Computed values

compound, system, method, remark, Gibbs energy of the reactant complex relative to the separated reactants (25 °C) [kJ/mol], "Gibbs energy of the intermediate relative to the separated reactants (adduct, 25 °C) [kJ/mol]", "Gibbs energy of the second transition state relative to the separated reactants (2 Si-O bonds form, Si-Si breaks and O-O breaks, 25 °C) [kJ/mol]", Gibbs energy of the product complex relative to the separated reactants (25 °C) [kJ/mol]
oxidation of the Si–Si bond in the silicon cluster model SiHF₂–SiH₃ by aqueous peracetic acid, "microsolvated by 3 additional H2O, c(etchant) = 1 mol/L, oxidation in multiple steps", PBE0-D3(BJ)/SMD//B3LYP-D4, this method missed its lab check, 25.5, 30.2, 43.0, -502.8